First-principles data

the first transition state in the aqueous cleavage of the Si-N bond of Si(CH3)3-NHSiH3 (a cluster model of SiCN) by HF2⁻, 3 further explicit waters, etchant at 1 mol/L, associative path; at this point: Si-F forms
functional: B3LYP-D4/C-PCM
Si-N bond distance (bond to the leaving group): 1.912 angstrom
imaginary frequency magnitude: 83 1/cm
forming Si–F bond distance: 2.572 angstrom
forming bond–leaving group bond angle: 171 °

transition state 2 of the Si(OH)₃-NHSi(OH)₃ + HF₂⁻ reaction in water (Si-N cleavage, silicon nitride cluster model), 3 further explicit waters, etchant at 1 mol/L, associative path; at this point: Si-N breaks
functional: B3LYP-D4/C-PCM
Si-N bond distance (bond to the leaving group): 2.393 angstrom
imaginary frequency magnitude: 142 1/cm